Calculations on CoNi3Si4 (Pm, monoclinic) with PBEsol yield a N(E) within ~0.2 eV of EF of 0.275 states/eV per atom.